{"compound": "Ru(0001) (clean surface)", "system": "reaction Ta(NtBu)(NMe2)3 → Ta(NMe2)3* + NtBu* (Ta(NtBu)(NMe2)3 = (tert-butylimido)tris(dimethylamido)tantalum), surface cell area 1.01 nm²", "method": "r2SCAN+rVV10", "remark": "not checked against measurements", "reaction energy (from the separated reactants to the adsorbed products) [eV]": -3.85}
{"compound": "the reaction MoF3* → MoF2* + F* on Mo(110)", "method": "r2SCAN+rVV10//rev-vdW-DF2", "remark": "this method puts whole depositions too far uphill", "reaction energy (each species adsorbed separately) [eV]": -0.51}